Simulation summary

Task: estimate the r²SCAN + one-dimensional multiphonon theory with HSE06 coupling result for a Ge_Al-V_N pair in AlN (aluminum nitride) (total magnetic moment 1 μB for q = -1 and 0 μB for q = -2, metastable configuration at q = -1) (remark: one charge is never the lowest (negative U); other routes probably dominate; depends on where the coupling is taken; such values missed their lab check badly, and real capture can be far faster).
Answer: σ_n(T = 300 K) for direct multiphonon capture of an electron at a defect of charge -1 5.8e-20 cm²

Task: estimate the r²SCAN + one-dimensional multiphonon theory with HSE06 coupling result for Ta_Hf in ordered Hf0.5Zr0.5O2 (Pc) (N↑ − N↓ equivalent to 2 μB at q = -1 and 1 μB at q = -2) (remark: one charge is never the lowest (negative U); from an extrapolated curve; such values missed their lab check badly, and real capture can be far faster).
Answer: σ_n(T = 300 K) for direct multiphonon capture of an electron at a defect of charge -1 1.3e-24 cm²

Q: What does DD-r²SCAN + one-dimensional multiphonon theory with HSE06 coupling give for N_O in bixbyite indium(III) oxide (N↑ − N↓ equivalent to 1 μB at q = +2 and 0 μB at q = +1) (remark: one charge is never the lowest (negative U); the host also self-traps holes; the repulsion is overstated; depends on where the coupling is taken; such values missed their lab check badly, and real capture can be far faster)?
A: The hole-capture cross section of the +1 charge state at 300 K, direct multiphonon process is 1.6e-22 cm².

Task: estimate the r²SCAN + one-dimensional multiphonon theory with HSE06 coupling result for Au_Zr in monoclinic zirconium dioxide (P2_1/c) (total magnetic moment 1 μB for q = -2 and 0 μB for q = -3, metastable configuration at q = -2) (remark: it has rearranged away from the named sites; one vibration describes it poorly; other routes probably dominate; such values missed their lab check badly, and real capture can be far faster).
Answer: σ_n(T = 300 K) for direct multiphonon capture of an electron at a defect of charge -2 8.8e-22 cm²

Q: What does r²SCAN + one-dimensional multiphonon theory with HSE06 coupling give for a C_O-Sn_Hf pair in monoclinic hafnia (P2_1/c) (O sublattice position coordinated by 3 Hf atoms, mean separation 2.08 Å, total spin magnetization 0 μB (charge state +2), 1 μB (charge state +1), metastable state of the +1 defect) (remark: it has rearranged away from the named sites; one charge is never the lowest (negative U); from an extrapolated curve; near or past the s-wave limit, so it only shows fast capture; such values missed their lab check badly, and real capture can be far faster)?
A: The σ_n(T = 300 K) for direct multiphonon capture of an electron at a defect of charge +2 is 4.1e-13 cm².

Task: estimate the HISS + one-dimensional multiphonon theory with HSE06 coupling result for P on Si's site next to a vacancy of Si in zinc-blende SiGe (F-43m) (an ordered alloy, net spin 2 μB at charge -1 and 1 μB at charge -2) (remark: the same atoms are lower as another defect; the spin is unsure; from an extrapolated curve; such values missed their lab check badly, and real capture can be far faster).
Answer: σ_n(T = 300 K) for direct multiphonon capture of an electron at a defect of charge -1 3.8e-16 cm²

Q: What does HSE06 + one-dimensional multiphonon theory give for V_Ge in rutile germania (N↑ − N↓ equivalent to 2 μB at q = 0 and 1 μB at q = -1) (remark: the same atoms are lower as another defect; other routes probably dominate; such values missed their lab check badly, and real capture can be far faster)?
A: The hole-capture cross section of the -1 charge state at 300 K, direct multiphonon process is 3.6e-20 cm², the hole-capture cross section of the -1 charge state at 150 K, direct multiphonon process is 5e-20 cm², the hole-capture cross section of the -1 charge state at 450 K, direct multiphonon process is 3.7e-20 cm², the direct multiphonon hole capture coefficient at 300 K for the defect in charge state -1 is 3.7e-13 cm³/s and the E_a of the hole-capture cross-section σ_p(T) around 300 K (initial charge state q = -1) is 0.00 eV.

Q: What does HISS + one-dimensional multiphonon theory with HSE06 coupling give for Zn_Y in C-type yttria (Y site, CN = 6 (O), d_avg = 2.28 Å, M = 1 μB (q = 0), 0 μB (q = -1)) (remark: the same atoms are lower as another defect; the host also self-traps holes; from an extrapolated curve; near or past the s-wave limit, so it only shows fast capture; such values missed their lab check badly, and real capture can be far faster)?
A: The hole-capture cross section of the -1 charge state at 300 K, direct multiphonon process is 1.5e-14 cm².

Task: estimate the r²SCAN + one-dimensional multiphonon theory with HSE06 coupling result for Pd_Ti in rutile titania (N↑ − N↓ equivalent to 1 μB at q = -1 and 2 μB at q = -2) (remark: a lower electronic state was found; depends on the cell's size; other routes probably dominate; such values missed their lab check badly, and real capture can be far faster).
Answer: σ_n(T = 300 K) for direct multiphonon capture of an electron at a defect of charge -1 3.8e-18 cm²

Task: estimate the HSE06 + one-dimensional multiphonon theory result for B on Si's site next to Se on Si's site in diamond cubic Si (Fd-3m) (net spin 0 μB at charge +1 and 1 μB at charge 0) (remark: from an extrapolated curve; other routes probably dominate; such values missed their lab check badly, and real capture can be far faster).
Answer: σ_n(T = 300 K) for direct multiphonon capture of an electron at a defect of charge +1 9.5e-17 cm², σ_n(T = 150 K) for direct multiphonon capture of an electron at a defect of charge +1 5.2e-17 cm², σ_n(T = 450 K) for direct multiphonon capture of an electron at a defect of charge +1 2e-16 cm², nonradiative electron capture coefficient at 300 K, direct multiphonon emission, for a center initially in charge state +1 2e-09 cm³/s and thermal activation energy of σ_n near 300 K, electron capture at q = +1 0.04 eV

Task: estimate the r²SCAN + one-dimensional multiphonon theory with HSE06 coupling result for Co_Ti in tetragonal STO (I4/mcm) (N↑ − N↓ equivalent to 2 μB at q = +1 and 1 μB at q = 0) (remark: the same atoms are lower as another defect; the spin is unsure; depends on the cell's size; may include a distortion of the host itself; from an extrapolated curve; other routes probably dominate; such values missed their lab check badly, and real capture can be far faster).
Answer: σ_n(T = 300 K) for direct multiphonon capture of an electron at a defect of charge +1 5.1e-22 cm²

Q: What does r²SCAN + one-dimensional multiphonon theory with HSE06 coupling give for a P_Si-V_C pair in 4H-silicon carbide (C k site and Si k site, total magnetization 0 μB at defect charge +1 and 1 μB at 0, relaxed to a metastable local minimum at charge +1) (remark: the carrier changes its orbital on the way; other routes probably dominate; such values missed their lab check badly, and real capture can be far faster)?
A: The hole-capture cross section of the 0 charge state at 300 K, direct multiphonon process is 7.4e-21 cm².